Computed values

| compound | space group | case | functional | remark | result |
|---|---|---|---|---|---|
| CuCo2BiO4 | No. 2 | Pd atom occupying a Cu lattice site, 1 of 4 replaced | r²SCAN+rVV10 | doubtful | density of states within about 0.4 eV of the Fermi level 0.218 states/eV per atom |
| ZrMoS4 | No. 187 | neutral Mo on the Zr site, cell size N_atoms = 54 | GFN1-xTB (tight binding) | - | density of states within about 0.4 eV of the Fermi level 0.246 states/eV per atom |
| pyrite-type PdSe2 | - | - | PBE | - | density of states within about 0.4 eV of the Fermi level 0.574 states/eV per atom |
| marcasite FeTe2 | - | Co atom occupying a Fe lattice site, 12.5% Co doping | PBEsol | - | density of states within about 0.4 eV of the Fermi level 0.458 states/eV per atom |
| CoAl5 | No. 10 | - | r2SCAN | - | density of states within about 0.4 eV of the Fermi level 0.374 states/eV per atom |
| TaWCo6 | No. 187 | Pt atom occupying a Co lattice site (site 1 of 2), 16.7% Pt doping | vdW-DF2 | - | density of states within about 0.4 eV of the Fermi level 0.750 states/eV per atom; spin polarisation near the Fermi level -12.89 %; net spin moment of the cell 1.845 μB; largest spin moment on one atom 0.509 μB |
| Ti3CN2 | No. 164 | - | WC | - | density of states within about 0.4 eV of the Fermi level 0.371 states/eV per atom |
| B27 TiSi | - | - | LAK | - | density of states within about 0.4 eV of the Fermi level 0.327 states/eV per atom |